{"formula": "RuOsSb₄", "sg": "#10", "xc": "r2SCAN", "ruthenium electric field gradient (V_zz) [×10²¹ V/m²]": 14.9, "asymmetry parameter of the electric field gradient at Ru": 0.77, "Ru quadrupolar coupling constant C_Q (absolute value) [MHz]": 166, "max. NQR freq. (Ru) [MHz]": 45.6}
{"formula": "In₅Ga₂Sn₄", "sg": "#12", "xc": "r2SCAN", "gallium electric field gradient (V_zz) [×10²¹ V/m²]": -3.95, "asymmetry parameter of the electric field gradient at Ga": 0.80, "Ga quadrupolar coupling constant C_Q (absolute value) [MHz]": 16.3, "max. NQR freq. (Ga) [MHz]": 8.98}